A neutral S atom on Si's site in H-covered Si(001)-2×1, strained by +3.0% in its plane (2.51 nm² cell) was studied in HSE06-D3(BJ)//r²SCAN+rVV10 (remark: r2SCAN+rVV10 missed its lab check; its electronic state is in doubt; may include the trapping of the dopant's carrier; the dopant has lost some of that site's bonds), where its segregation energy from the ninth atomic layer to the sixth atomic layer (negative if favourable) equals -0.15 eV.